Calculated properties

| crystal | system | functional | remark | result |
|---|---|---|---|---|
| amorphous Ga-Zn oxide (Ga:Zn = 1:5) | Zn atom (bonded to 3 O; to 4 O without the defect; 2.54 Å from the defect) at an O vacancy (charge +2; the missing O was bonded to 4 Zn; nearest metals Zn at 2.4 Å, Zn at 2.5 Å, Zn at 2.5 Å, Zn at 2.7 Å and Zn at 3.6 Å) | r2SCAN meta-GGA | such values missed their lab check; a learned potential made the glass | QCC C_Q for Zn-67 56.4 MHz; EFG tensor asymmetry 0.29 |
| oxygen vacancy with incorporated hydrogen near the interface between amorphous Al2O3 and the amorphous SiO2 beneath it | 1.2 angstroms inside the Al2O3 (amorphous) from interface 1 | TASK | one site in one model; the passivant doesn't stay bonded at the defect; includes a wider rearrangement of the stack; the same calculation in HSE06 missed its lab check | (+3/+1) charge transition level above the VBM of amorphous Al2O3 1.98 eV |
| (100)-oriented orthorhombic Hf0.5Zr0.5O2 on amorphous SiO2 | O atom (bonded to 2 Hf at 2.10 to 2.33 Å and 2 Zr at 2.11 to 2.23 Å; 2.1 Å from the defect's centre; 3.0 Å into the orthorhombic Hf0.5Zr0.5O2 from the interface) at interstitial H (charge -1; 3.4 Å into the orthorhombic Hf0.5Zr0.5O2 from the interface) in a stack | r2SCAN ΔSCF on HSE06 geometries | atoms' shifts narrowly missed their lab check; one small model of the interface; the alloy is an ordered stand-in | core-level O 1s binding-energy shift (relative to the mean line inside the orthorhombic Hf0.5Zr0.5O2 without the defect) -0.19 eV |
| W(CH3)5* dissociation into W(CH3)4* and CH3* on W(110) | - | optB88-vdW//rev-vdW-DF2 | this method puts whole depositions too far uphill | reaction energy for separately adsorbed reactants and products -0.68 eV |
| amorphous In-Ga oxide (In:Ga = 2:1) | Ga atom (bonded to 4 O; 3.61 Å from the defect) at an O vacancy (charge 0; the missing O was bonded to 1 In and 2 Ga; nearest metals In at 1.7 Å, Ga at 1.8 Å, Ga at 2.5 Å, Ga at 3.3 Å and In at 3.4 Å) | LAK on r2SCAN geometries | such values missed their lab check; a learned potential made the glass; includes a lasting rearrangement of the glass; the sign means little, as η is near 1 | ⁷¹Ga quadrupole coupling constant (C_Q) -16.3 MHz |
| gas-phase DEA pathway of BH(AsH3) with BH⁻ as the ionic fragment and AsH3 as the neutral fragment | - | ωB97M-V//ωB97X-D3(BJ) | not checked against measurements; a ground state's spin is unsure; a species has a lower, rearranged form; the neutral has a lower form | 0 K thermochemical limit for the reaction 0.03 eV |
| non-crystalline In–Ga–Zn oxide with [In]:[Ga]:[Zn] = 1:3:6 | Zn atom (with a share of the trapped electrons; neighbours O at 1.97, 2.04 and 2.07 Å; nearest metal Zn at 2.50 Å; 3.55 Å from the defect) at interstitial H (charge -1; as a hydroxyl; nearest metals Ga at 2.3 Å, Zn at 2.4 Å, Zn at 2.5 Å, Zn at 2.6 Å and Zn at 2.6 Å) | LAK ΔSCF on r2SCAN geometries | not checked against measurements; a learned potential made the glass; metals trap two of the electrons, and in HSE06 such forms are almost never as stable as charge +1; includes a lasting rearrangement of the glass; without the cell's charged background, about 0.2 eV higher per unit of positive charge | Zn 2p chemical shift in binding energy, referenced to the average of all Zn sites in the defect-free film -0.11 eV |
| single Rh atom on unsupported 1H-phase TaS2 monolayer with one Ta atom removed | - | RPBE on rev-vdW-DF2 geometries | not checked against measurements; a trap on the path costs more to leave; leaving the opening costs more | penetration barrier through the sheet from the landing site 0.06 eV |
| amorphous Ta2O5 with 4.7 OH/nm² | reaction [C4H12NSi]* + Ru(tmm)(CO)3 → [C4H12NSi]Ru(tmm)(CO)2* + CO (Ru(tmm)(CO)3 = tricarbonyl(trimethylenemethane)ruthenium) at a full inhibitor layer of bis(dimethylamino)dimethylsilane (bound by SiMe2(NMe2)2 + H* → SiC4H12N* + C2H7N; 3.1 per nm²), in-plane cell area 1.27 nm², pressure of the gas 10 Pa | transition-state theory on r2SCAN+rVV10 | not checked against measurements; one patch of a glass that a learned potential made; the slab has a lower form; with estimated vibrations | activation energy from the local Arrhenius slope for gaseous product desorption at 250 °C 0.24 eV; log10 of the prefactor of desorption of the gaseous product in s⁻¹ at 250 °C 14.1; decadic logarithm of the rate constant for release of the gaseous product from the surface in s⁻¹ at 250 °C 11.8 |
| H⁻ + CF3CH⁺ (rearranged) ion-pair channel of gas-phase CF3CH2 under electron impact | parent molecule: 2,2,2-trifluoroethyl radical | r2SCAN-D4//ωB97X-D3(BJ) | not checked against measurements | 0 K thermochemical limit for the reaction 11.63 eV |
| amorphous HfO2 with 6.7 OH/nm² | (cyclopentadienyl)tris(dimethylamido)hafnium adsorbed on a full inhibitor layer of butyl(dimethylamino)dimethylsilane (bound by SiMe2(nBu)(NMe2) + H* → SiC6H15* + C2H7N; 2.5 per nm²), slab cell with a surface area of 1.19 nm² | transition-state theory on HSE06-D3(BJ)//r2SCAN+rVV10 | not checked against measurements; one patch of a glass that a learned potential made; with estimated vibrations | Arrhenius activation energy for molecular desorption (250 °C) 0.71 eV; lg(k_des/s⁻¹), molecular desorption, T = 150 °C 10.6; lg(k_des/s⁻¹), molecular desorption, T = 250 °C 12.3 |
| single gas-phase pair of neutral Li and Cu atoms | lowest state identified, negative values mean the copper end is negative | scalar-relativistic r2SCAN | - | permanent dipole moment (PDM) at R = 1.3 Å -3.55 D; permanent dipole moment (PDM) at R = 1.4 Å -3.56 D; permanent dipole moment (PDM) at R = 1.5 Å -3.62 D; permanent dipole moment (PDM) at R = 1.6 Å -3.72 D; permanent dipole moment (PDM) at R = 1.8 Å -4.00 D |